Relaxed structures from a DFT study of Ni(Me-amd) adsorbed on Ni/Si-terminated NiSi(010) (axes b < a < c)

They can include metastable forms and reference structures, such as a clean host or a free molecule. Learned potentials proposed many of the starting structures, and made any amorphous part.

A slab (C4H9N2Ni41Si40), relaxed in rev-vdW-DF2 with the first 32 atoms held:
96
Lattice="11.2008 0 0 -5.6004 10.3126 0 0 0 25" pbc="T T F"
Ni 1.742 0.04 6
Ni 7.342 0.04 6
Si -0.473 0.931 6
Si 5.128 0.931 6
Ni 1.058 2.618 6
Ni 6.659 2.618 6
Si 3.273 3.509 6
Si 8.873 3.509 6
Ni 1.742 5.196 6
Ni 7.343 5.196 6
Si -0.473 6.087 6
Si 5.128 6.087 6
Ni 1.058 7.774 6
Ni 6.659 7.774 6
Si -2.328 8.666 6
Si 3.273 8.666 6
Si 2.328 1.647 7.682
Si 7.928 1.647 7.682
Ni -1.058 2.538 7.682
Ni 4.542 2.538 7.682
Si 0.473 4.225 7.682
Si 6.073 4.225 7.682
Ni -1.742 5.117 7.682
Ni 3.858 5.117 7.682
Si -3.273 6.803 7.682
Si 2.328 6.803 7.682
Ni -1.058 7.695 7.682
Ni 4.542 7.695 7.682
Si 0.473 9.382 7.682
Si 6.073 9.382 7.682
Ni -1.742 10.273 7.682
Ni 3.858 10.273 7.682
Si 5.158 0.947 9.319
Ni 1.042 2.628 9.347
Si 8.844 3.516 9.332
Si -0.441 6.084 9.315
Ni 6.636 7.774 9.345
Si -2.371 8.667 9.313
Ni 1.726 0.045 9.369
Ni 7.363 0.042 9.359
Si -0.476 0.901 9.377
Ni 6.659 2.636 9.357
Si 3.271 3.55 9.352
Ni 1.76 5.22 9.363
Ni 7.32 5.222 9.402
Si 5.099 6.1 9.386
Ni 1.074 7.787 9.354
Si 3.29 8.666 9.375
Ni -1.059 7.693 10.902
Ni -1.743 10.301 10.936
Si 2.321 1.647 11.005
Si 7.945 1.624 11.038
Ni -1.081 2.528 11
Ni 4.525 2.557 10.984
Si 0.42 4.24 10.989
Ni -1.738 5.119 10.965
Si 0.425 9.408 10.995
Si 6.069 4.216 11.065
Si 2.298 6.801 11.081
Si -3.242 6.877 11.06
Ni 4.484 7.665 11.112
Si 6.125 9.262 11.063
Ni 3.873 10.25 11.095
Ni 3.915 5.161 11.157
Ni 1.792 0.057 12.531
Ni 1.048 2.69 12.533
Ni 7.432 5.227 12.514
Ni 7.205 0.116 12.581
Ni 6.65 2.626 12.562
Si 3.142 3.48 12.566
Ni 1.665 5.218 12.552
Ni 0.885 7.812 12.562
Si 5.069 0.942 12.696
Si -0.415 1.071 12.733
Si 8.805 3.448 12.682
Si -0.487 6.011 12.675
Si 5.362 6.137 12.745
Si -2.142 8.708 12.662
Si 2.96 8.657 12.697
Ni 6.945 7.814 12.861
Ni 5.037 9.24 13.146
N 4.851 6.237 14.517
N 6.013 8.254 14.634
H 4.389 4.206 14.683
H -3.791 9.775 14.992
C 4.17 5.145 15.212
H 3.075 5.278 15.228
C 5.204 7.331 15.209
C -4.531 9.2 15.561
H -5.242 9.92 15.999
H 4.548 5.034 16.237
H -4.007 8.659 16.366
C 4.722 7.508 16.621
H 3.736 7.05 16.762
H 4.647 8.572 16.87
H 5.418 7.044 17.34

A slab (C4H9N2Ni41Si40), relaxed in rev-vdW-DF2 with the first 32 atoms held:
96
Lattice="11.2008 0 0 -5.6004 10.3126 0 0 0 25" pbc="T T F"
Ni 1.742 0.04 6
Ni 7.342 0.04 6
Si -0.473 0.931 6
Si 5.128 0.931 6
Ni 1.058 2.618 6
Ni 6.659 2.618 6
Si 3.273 3.509 6
Si 8.873 3.509 6
Ni 1.742 5.196 6
Ni 7.343 5.196 6
Si -0.473 6.087 6
Si 5.128 6.087 6
Ni 1.058 7.774 6
Ni 6.659 7.774 6
Si -2.328 8.666 6
Si 3.273 8.666 6
Si 2.328 1.647 7.682
Si 7.928 1.647 7.682
Ni -1.058 2.538 7.682
Ni 4.542 2.538 7.682
Si 0.473 4.225 7.682
Si 6.073 4.225 7.682
Ni -1.742 5.117 7.682
Ni 3.858 5.117 7.682
Si -3.273 6.803 7.682
Si 2.328 6.803 7.682
Ni -1.058 7.695 7.682
Ni 4.542 7.695 7.682
Si 0.473 9.382 7.682
Si 6.073 9.382 7.682
Ni -1.742 10.273 7.682
Ni 3.858 10.273 7.682
Si 5.148 0.977 9.328
Si 8.854 3.498 9.343
Si -0.427 6.073 9.304
Ni 1.079 7.786 9.347
Ni 6.627 7.775 9.35
Si -2.376 8.673 9.296
Ni 1.722 0.056 9.368
Ni 7.362 0.05 9.359
Si -0.476 0.909 9.38
Ni 1.049 2.627 9.353
Ni 6.661 2.646 9.38
Si 3.286 3.55 9.373
Ni 1.761 5.209 9.359
Ni 7.318 5.203 9.396
Si 5.091 6.094 9.398
Si 3.278 8.67 9.355
Ni -1.725 5.102 10.944
Ni -1.048 7.685 10.86
Ni -1.755 10.301 10.908
Si 7.957 1.622 11.041
Si 2.318 1.654 11.029
Ni -1.075 2.513 11.043
Ni 4.512 2.583 11.046
Si 0.436 4.223 11.01
Si -3.187 6.855 10.973
Si 0.401 9.419 10.968
Si 6.054 4.264 11.108
Si 2.264 6.776 11.085
Ni 4.457 7.682 11.074
Si 6.129 9.271 11.069
Ni 3.887 10.243 11.105
Ni 3.916 5.182 11.195
Ni 6.64 2.619 12.541
Ni 7.434 5.308 12.513
Ni 1.837 0.019 12.562
Ni 7.192 0.115 12.557
Ni 1.034 2.663 12.568
Si 3.107 3.514 12.614
Ni 1.633 5.23 12.593
Ni 0.825 7.829 12.562
Si 2.921 8.655 12.616
Si -0.333 0.94 12.705
Si 5.053 0.907 12.695
Si 8.764 3.488 12.654
Si -0.522 6.003 12.683
Ni -4.103 7.864 12.706
Si -1.971 8.74 12.741
Si 5.371 6.359 12.821
Ni 5.017 9.05 13.185
H 5.343 4.174 14.408
N 4.82 6.197 14.555
N 4.818 8.492 15.018
C 4.856 4.847 15.129
H 3.846 4.451 15.332
C 4.607 7.248 15.4
H 10.79 0.138 15.638
C 4.625 9.577 15.982
H 5.456 4.816 16.051
H 3.562 9.87 16.051
H 3.547 6.005 16.814
C 4.107 6.945 16.792
H 4.991 9.311 16.985
H 3.444 7.743 17.143
H 4.94 6.858 17.508

A slab (C4H9N2Ni41Si40), relaxed in rev-vdW-DF2 with the first 32 atoms held:
96
Lattice="11.2008 0 0 -5.6004 10.3126 0 0 0 25" pbc="T T F"
Ni 1.742 0.04 6
Ni 7.342 0.04 6
Si -0.473 0.931 6
Si 5.128 0.931 6
Ni 1.058 2.618 6
Ni 6.659 2.618 6
Si 3.273 3.509 6
Si 8.873 3.509 6
Ni 1.742 5.196 6
Ni 7.343 5.196 6
Si -0.473 6.087 6
Si 5.128 6.087 6
Ni 1.058 7.774 6
Ni 6.659 7.774 6
Si -2.328 8.666 6
Si 3.273 8.666 6
Si 2.328 1.647 7.682
Si 7.928 1.647 7.682
Ni -1.058 2.538 7.682
Ni 4.542 2.538 7.682
Si 0.473 4.225 7.682
Si 6.073 4.225 7.682
Ni -1.742 5.117 7.682
Ni 3.858 5.117 7.682
Si -3.273 6.803 7.682
Si 2.328 6.803 7.682
Ni -1.058 7.695 7.682
Ni 4.542 7.695 7.682
Si 0.473 9.382 7.682
Si 6.073 9.382 7.682
Ni -1.742 10.273 7.682
Ni 3.858 10.273 7.682
Si -0.454 0.925 9.344
Si 8.832 3.495 9.309
Ni 1.776 5.191 9.35
Ni 7.323 5.204 9.35
Si -0.42 6.094 9.294
Si -2.348 8.712 9.327
Ni 7.356 0.047 9.351
Ni 1.741 0.065 9.383
Si 5.114 0.976 9.375
Ni 1.086 2.629 9.399
Ni 6.642 2.635 9.357
Si 3.311 3.51 9.399
Si 5.124 6.094 9.353
Ni 1.083 7.795 9.365
Ni 6.64 7.788 9.358
Si 3.28 8.643 9.382
Ni -1.75 5.114 10.865
Ni -1.044 7.722 10.897
Ni 3.89 0.004 11.05
Si 7.963 1.647 11.01
Ni -1.076 2.522 10.954
Si 0.386 4.279 10.975
Si -3.203 6.842 10.968
Si 0.479 9.393 11.022
Si 6.042 9.351 11.039
Ni 3.875 10.251 11.04
Si 2.346 1.686 11.115
Si 6.135 4.192 11.085
Ni 3.943 5.102 11.072
Si 2.265 6.689 11.069
Ni 4.513 7.658 11.105
Ni 4.484 2.599 11.197
Ni 1.763 0.03 12.54
Ni 0.963 2.734 12.516
Ni 7.365 0.082 12.563
Si -0.356 0.905 12.642
Si 5.292 0.934 12.621
Ni 6.767 2.651 12.598
Ni 7.568 5.25 12.556
Si 5.472 6.074 12.617
Ni 0.965 7.762 12.556
Ni 6.805 7.846 12.559
Si 8.918 3.43 12.69
Ni 1.287 5.291 12.713
Si -0.841 6.188 12.747
Si -2.25 8.627 12.7
Si 3.138 8.679 12.711
Si 3.019 3.787 12.824
Ni 3.376 6.473 13.184
H 3.091 1.588 14.396
N 3.567 3.622 14.56
N 3.528 5.917 15.02
C 3.542 2.271 15.131
H 4.553 1.897 15.365
C 3.741 4.676 15.411
H 3.094 7.867 15.627
H 2.914 2.226 16.034
C 3.66 7.004 15.993
H 4.714 7.317 16.106
C 4.196 4.378 16.818
H 4.784 3.455 16.855
H 3.258 6.729 16.98
H 4.82 5.192 17.202
H 3.338 4.258 17.5

A slab (C4H9N2Ni41Si40), relaxed in rev-vdW-DF2 with the first 32 atoms held:
96
Lattice="11.2008 0 0 -5.6004 10.3126 0 0 0 25" pbc="T T F"
Ni 1.742 0.04 6
Ni 7.342 0.04 6
Si -0.473 0.931 6
Si 5.128 0.931 6
Ni 1.058 2.618 6
Ni 6.659 2.618 6
Si 3.273 3.509 6
Si 8.873 3.509 6
Ni 1.742 5.196 6
Ni 7.343 5.196 6
Si -0.473 6.087 6
Si 5.128 6.087 6
Ni 1.058 7.774 6
Ni 6.659 7.774 6
Si -2.328 8.666 6
Si 3.273 8.666 6
Si 2.328 1.647 7.682
Si 7.928 1.647 7.682
Ni -1.058 2.538 7.682
Ni 4.542 2.538 7.682
Si 0.473 4.225 7.682
Si 6.073 4.225 7.682
Ni -1.742 5.117 7.682
Ni 3.858 5.117 7.682
Si -3.273 6.803 7.682
Si 2.328 6.803 7.682
Ni -1.058 7.695 7.682
Ni 4.542 7.695 7.682
Si 0.473 9.382 7.682
Si 6.073 9.382 7.682
Ni -1.742 10.273 7.682
Ni 3.858 10.273 7.682
Si -0.434 0.936 9.31
Ni 1.064 2.633 9.348
Ni 6.637 2.627 9.347
Si 3.249 3.515 9.338
Si 8.861 3.556 9.343
Si 5.156 6.08 9.32
Ni 1.034 7.775 9.346
Si 3.227 8.664 9.313
Ni 1.764 0.043 9.362
Ni 7.324 0.045 9.369
Si 5.118 0.907 9.383
Ni 1.724 5.222 9.396
Ni 7.354 5.222 9.369
Si -0.504 6.102 9.389
Ni 6.675 7.786 9.357
Si -2.312 8.67 9.375
Ni -1.065 2.55 10.934
Ni 4.542 7.686 10.904
Ni 3.862 10.295 10.931
Si 7.939 1.653 10.991
Ni 4.51 2.531 11.026
Si 0.461 4.219 11.042
Si 6.022 4.228 10.997
Ni 3.857 5.117 10.986
Si 6.023 9.406 10.995
Si 2.33 1.631 11.051
Si -3.295 6.807 11.086
Si 2.356 6.866 11.055
Ni -1.118 7.676 11.106
Si 0.518 9.273 11.061
Ni -1.732 10.261 11.105
Ni -1.689 5.158 11.158
Ni 7.41 0.058 12.518
Ni 6.689 2.683 12.534
Ni 1.776 5.24 12.522
Ni 7.299 5.19 12.536
Ni 1.578 0.127 12.587
Ni 1.021 2.643 12.566
Si 8.816 3.433 12.597
Ni 6.495 7.815 12.559
Si 10.635 0.962 12.699
Si 5.211 1.073 12.732
Si 3.173 3.479 12.684
Si 5.148 6.001 12.673
Si -2.636 8.686 12.71
Si 3.446 8.694 12.653
Si -0.308 6.149 12.769
Ni 1.322 7.804 12.834
Ni -0.553 9.248 13.16
H -2.827 5.571 14.448
N -0.875 6.339 14.528
N 0.455 8.245 14.655
H 1.671 9.938 14.91
C -1.951 5.554 15.125
H -1.663 4.499 15.268
C -0.251 7.274 15.269
C 1.22 9.155 15.532
H 2.038 8.623 16.046
H -2.287 5.982 16.076
H 0.568 9.645 16.272
C -0.298 7.211 16.771
H -0.601 6.222 17.127
H 0.693 7.43 17.185
H -0.994 7.961 17.181

A slab (C4H9N2Ni41Si40), relaxed in rev-vdW-DF2 with the first 32 atoms held:
96
Lattice="11.2008 0 0 -5.6004 10.3126 0 0 0 25" pbc="T T F"
Ni 1.742 0.04 6
Ni 7.342 0.04 6
Si -0.473 0.931 6
Si 5.128 0.931 6
Ni 1.058 2.618 6
Ni 6.659 2.618 6
Si 3.273 3.509 6
Si 8.873 3.509 6
Ni 1.742 5.196 6
Ni 7.343 5.196 6
Si -0.473 6.087 6
Si 5.128 6.087 6
Ni 1.058 7.774 6
Ni 6.659 7.774 6
Si -2.328 8.666 6
Si 3.273 8.666 6
Si 2.328 1.647 7.682
Si 7.928 1.647 7.682
Ni -1.058 2.538 7.682
Ni 4.542 2.538 7.682
Si 0.473 4.225 7.682
Si 6.073 4.225 7.682
Ni -1.742 5.117 7.682
Ni 3.858 5.117 7.682
Si -3.273 6.803 7.682
Si 2.328 6.803 7.682
Ni -1.058 7.695 7.682
Ni 4.542 7.695 7.682
Si 0.473 9.382 7.682
Si 6.073 9.382 7.682
Ni -1.742 10.273 7.682
Ni 3.858 10.273 7.682
Si -0.435 0.917 9.313
Si 8.826 3.513 9.295
Si -0.455 6.136 9.325
Si 3.26 8.66 9.347
Ni 7.32 0.046 9.4
Ni 1.76 0.053 9.358
Si 5.097 0.938 9.392
Ni 1.082 2.626 9.36
Ni 6.628 2.617 9.354
Si 3.279 3.518 9.355
Ni 1.76 5.206 9.36
Ni 7.322 5.212 9.364
Si 5.122 6.067 9.387
Ni 1.063 7.802 9.378
Ni 6.65 7.784 9.355
Si -2.313 8.7 9.376
Ni -1.06 2.524 10.869
Si 0.385 4.262 10.949
Ni -1.767 5.143 10.899
Si 8.008 1.701 10.987
Si -3.283 6.811 11.037
Si 2.363 6.775 11.033
Ni 4.53 7.677 11.05
Si 6.04 9.383 11.01
Ni 3.873 10.257 10.967
Si 2.271 1.622 11.092
Ni 4.446 2.531 11.081
Si 6.168 4.098 11.066
Ni 3.885 5.092 11.1
Ni -1.089 7.729 11.052
Si 0.458 9.409 11.112
Ni 3.921 0.022 11.166
Ni 7.429 0.148 12.53
Ni 0.822 2.689 12.545
Ni 1.612 5.237 12.522
Ni 1.031 7.742 12.535
Ni 1.649 0.075 12.592
Ni 7.453 5.17 12.582
Ni 6.649 7.836 12.572
Si -2.473 8.676 12.623
Si 10.701 0.855 12.684
Si 2.962 3.456 12.689
Si -0.535 6.015 12.705
Si 5.281 6.124 12.704
Si 3.144 8.627 12.656
Si 5.413 1.256 12.765
Ni 7.199 2.715 12.783
Si -1.886 3.634 12.784
Ni 5.137 3.946 13.087
H -0.142 9.465 14.43
N 4.633 1.076 14.455
N 3.759 3.257 14.529
H 2.992 5.193 14.778
C 4.002 2.046 15.112
C -0.691 10.11 15.131
C 3.188 4.307 15.399
H -1.618 9.594 15.421
H 2.232 4.001 15.851
H -0.045 10.262 16.01
H 3.907 4.594 16.181
C 3.504 1.823 16.51
H 2.404 1.901 16.514
H 3.778 0.844 16.906
H 3.886 2.596 17.191
